In experiments on CuI (F-43m), the density is 5.63 g/cm³ (marshite) and the cohesive energy is 123 kcal/mol.
Q: What does r2SCAN+rVV10 give for gamma-copper(I) iodide (space group F$\bar{4}$3m, cubic)?
A: The density is 5.91 g/cm^3, the decomposition energy ΔE$_d$ (compound minus competing phases) is 26 meV atom⁻¹ and the atomisation energy per atom is 2.96 eV/atom.

Q: What does r2SCANh give for monoclinic Bi$_7$Lu$_8$O$_{32}$Si (space group C2, monoclinic) (remark: the magnetic order is undecided)?
A: The maximum on-site magnetic moment is 0.23 Bohr magnetons and the μ_0M_s is 0.02 T.